Computed values

- Sc<sub>4</sub>S<sub>3</sub> [Cmmm, no. 65]: PET-OMat-S (machine-learned potential) mean atomic volume 19 A^3/atom
- CsHg<sub>2</sub>InTe<sub>4</sub> [I222, no. 23]: PET-OMat-S (machine-learned potential) mean atomic volume 44 A^3/atom
- Ga2AlN2P [Imm2], +0.5% biaxial strain in the (010) plane: PET-MAD-S 1.6 (machine-learned potential) mean atomic volume 14 A^3/atom
- NiPt<sub>6</sub>In [P4/mmm, no. 123], +2% biaxial strain in the (100) plane: DFT-PBEsol mean atomic volume 15 A^3/atom